{"formula": "amorphous Ga-Zn oxide (Ga:Zn = 1:2)", "case": "Ga atom (neighbours O at 1.83, 1.86, 1.86 and 1.90 Å; nearest metal Ga at 3.00 Å; 2.71 Å from the defect) at interstitial H (charge 0; as H on metal; nearest metals Zn at 1.7 Å, Ga at 1.9 Å, Ga at 2.7 Å, Zn at 2.9 Å and Ga at 2.9 Å)", "xc": "LAK on r2SCAN geometries", "remark": "a learned potential made the glass; the structure isn't a minimum in HSE06; this form is never the stable one in HSE06", "N_s↑ − N_s↓ in the atom's PAW sphere [electrons]": -0.002, "α minus β p-electron population in the atom's PAW sphere [electrons]": -0.002, "d component of the site-projected spin magnetisation (PAW sphere) [electrons]": 0.000}